1. low-cristobalite SiO2(101) (single-silanol coverage: 4.9 nm⁻²), band of the O-H stretch of OH bonded to Hf and Zn (one mode per cell) at the reacting site after the step Hf-O-H* + ZnEt2 → Hf-O-ZnEt* + C2H6 (earlier: HfCl4 binds at O-H and loses Cl as HCl, then H2O replaces the grafted group's Cl with OH, releasing HCl (three times)), 1.6 nm² surface cell: rev-vdW-DF2 (remark: not checked against measurements; the product may have lower forms) infrared intensity (per cell, field normal to the surface) 31 km/mol